{"compound": "VBO4", "space_group": "P3121", "system": "element: V", "method": "r2SCAN+U, harmonic", "single-axis r.m.s. atomic displacement √⟨u²⟩ of V at T = 298 K (r2SCAN with Hubbard U) [Å]": 0.077}